formula, space group, theory, volumetric mass density [g cm⁻³], energy above the lowest-energy combination of other phases [meV per atom], energy of cohesion [eV/atom], density of states at the Fermi level [per eV per atom]
MgSb5, C2/m, r2SCAN+rVV10, 5.53, 82, 2.69, 0.07